Computed values

Formula	Symmetry	Functional	Volume per atom [Å³/atom]
Nb12IrGa3	Pmmm, #47	r2SCAN meta-GGA	17.1
Zr2Ir3Sn2	R3m	r2SCAN meta-GGA	19.0
Na2RhF8	C2/m, #12	r2SCAN meta-GGA	13.7
Na3BaCa2BiSb2	Amm2, #38	r²SCAN+rVV10	31.0
Zr2Rh2BiSb	Pm, #6	r2SCAN meta-GGA	21.4
MnCr2F8	I-42m, #121	r²SCAN+U	11.2
Zr3Rh2AuZn3	P-62m, #189	r2SCAN meta-GGA	17.2
FrSmO2	R-3m, #166	r2SCAN meta-GGA	20.3